Simulation summary

BLYP predicts that RbMnCl3 [P4/mbm, no. 127] (remark: not the ground state) has a net magnetization of 1.0 Bohr magnetons per atom. r²SCAN predicts that Ga replacing In (Ga_In) in Th2Pd2In [P4/mbm, no. 127] (1/6 substitution) has a substitution energy E_sub of 0.2 eV.